First-principles data

According to PBEsol on HSE06 geometries, a F interstitial adjacent to a F dopant on an O site in bixbyite In2O3 (Ia-3, no. 206) (charge +1, spin 1/2, about C1 symmetry, nucleus: In with 6 O at 2.08 to 2.26 Å, 2.16 Å from the atom with the most spin) (remark: the isotropic part lacks core polarization) has an isotropic ¹¹⁵In hyperfine coupling a of -98.1 MHz and an axial ¹¹⁵In hyperfine coupling b (A∥ = a + 2b) of -1.64 MHz.
According to r2SCAN on HSE06 geometries, a Re dopant on a Ga site in ZnGaInO4 (P2/m, no. 10) (Ga and Zn ordered in rows, charge +3, spin 1/2, about Cs symmetry, nucleus: In with 6 O at 2.14 to 2.38 Å, 3.74 Å from the atom with the most spin) (remark: the isotropic part lacks core polarization) has an isotropic ¹¹⁵In hyperfine coupling a of 40.1 MHz and an axial ¹¹⁵In hyperfine coupling b (A∥ = a + 2b) of 4.35 MHz.